Task: estimate the r2SCAN-D4//ωB97X-D3(BJ) result for the formation of the PCl2⁺/NCO⁻ ion pair in electron collisions with free PCl2(NCO) molecules (remark: not checked against measurements).
Answer: reaction threshold energy from thermochemistry at 0 K 8.76 eV